DFT results

Task: estimate the PET-OMat-S (machine-learned potential) result for tetragonal ScInN₂ [No. 123].
Answer: c44 121.2 GPa

Q: What does PET-MAD-S 1.6 (machine-learned potential) give for rhombohedral Ti₄WC₂N₃ [No. 160]?
A: The c44 is 172.1 GPa, the Hill-averaged Poisson ratio is 0.265, the longitudinal sound velocity v_l (polycrystalline) is 7.811 km s⁻¹, the transverse elastic wave velocity in the polycrystal is 4.415 km s⁻¹ and the Debye temperature from elastic constants is 681.2 K.